Computed values

According to r2SCAN, a random hcp Ru0.917Mo0.083 alloy has a mean Bader charge of Ru of -0.07 e and a mean Bader charge of Mo of 0.82 e.